{"formula": "[Sb(C₄H₄O₆)(OH)(H₂O)] in aqueous solution", "case": "seesaw, singlet, ligand bound by 1 alcohol O and 1 carboxyl O, protonated at alcohol O and carboxyl O; ligand, in any protonation state: L-tartrate", "xc": "ωB97M-V/SMD//B3LYP-D4 with no outer waters", "Wiberg bond order from Sb to the ligand's alcohol O": 0.62, "Sb–O(carboxyl) Wiberg bond index": 0.52, "Sb-OH bond order (Wiberg)": 0.69, "Sb–OH2 Wiberg bond index": 0.20}